Crystal  Space group  Case  Theory  Remark  Excess potential energy ΔE_pot over the pristine lattice at the trajectory's highest-energy snapshot [eV]
Si  Fd-3m  recoiling Si atom, bonded to 4 Si, 144-atom cell at 0 K, kicked along [-1 -0.52 -0.09], 43° from pointing at a bonded neighbour, on a line that passes 1.2 Å from the Si atom 3.7 Å ahead, one trajectory after a recoil of 35.7 eV  RPBE on r2SCAN geometries  not checked against measurements  23.82
aluminium oxide (Al₂O₃)  -  lattice O atom given an initial recoil energy, corundum-type, single 42.8 eV recoil event in a cell of 190 atoms at 0 K, primary knock-on atom bonded to 4 Al, launched ~3° off [112̄0] and 24° off the vector to a bonded neighbour, aimed to miss the O atom 4.8 Å ahead by 0.2 Å  RPBE on r2SCAN geometries  not checked against measurements  29.71
trisilicon tetranitride (Si₃N₄)  -  lattice Si atom given an initial recoil energy, beta-Si₃N₄ lattice, 182-atom simulation box at 0 K, single 39.1 eV recoil event from a site 4-fold coordinated by N, roughly 3° off [112̄0], 25° off head-on with a bonded neighbor, N atom 1.6 Å along and 0.7 Å off the launch line  PBEsol on r2SCAN geometries  not checked against measurements  30.53
magnesium monoxide (MgO)  Fm3̄m  lattice Mg atom given an initial recoil energy, PKA coordinated by 6 O, 184-atom supercell, 0 K, recoil direction [-1 -0.15 0.14], 12° from the direction to a bonded neighbor, impact parameter 0.4 Å with the O atom 2.0 Å ahead, single trajectory, PKA energy 81 eV  PBEsol on r2SCAN geometries  not checked against measurements  54.84
germanium (Ge)  Fd3̄m  lattice Ge atom given an initial recoil energy, PKA coordinated by 4 Ge, 144-atom supercell, 0 K, recoil direction [-1 -0.48 0.9], 16° from the direction to a bonded neighbor, impact parameter 0.7 Å with the Ge atom 2.4 Å ahead, single trajectory, PKA energy 13.1 eV  HSE06 on r2SCAN geometries  not checked against measurements  11.74
carborundum (SiC)  P6₃mc  lattice C atom given an initial recoil energy, 4H polytype, PKA on one of the inequivalent sites with 4 Si nearest neighbors, 192-atom supercell at 0 K, recoil along [0.59 -1 0.41 -0.04], 34° from the direction to a bonded neighbor, impact parameter 0.4 Å with the C atom 3.0 Å ahead, single trajectory at a PKA energy of 29.7 eV  RPBE on r2SCAN geometries  not checked against measurements  24.23
ordered Si₀.₅Ge₀.₅  F4̄3m  lattice Si atom given an initial recoil energy, PKA bonded to 4 Ge, 144-atom supercell, T = 0 K, recoil about 3° off [100] and 53° from the direction to a bonded neighbor, impact parameter 1.8 Å with the Ge atom 4.2 Å ahead, single trajectory at a PKA energy of 18.8 eV  RPBE on r2SCAN geometries  not checked against measurements  14.08
gallium monoarsenide (GaAs)  F4̄3m  lattice As atom given an initial recoil energy, PKA bonded to 4 Ga, 144-atom supercell, T = 0 K, recoil about 3° off [1̄1̄1̄] and 3° from the direction to a bonded neighbor, impact parameter 0.1 Å with the Ga atom 2.5 Å ahead, single trajectory at a PKA energy of 10.9 eV  r2SCAN  not checked against measurements  8.94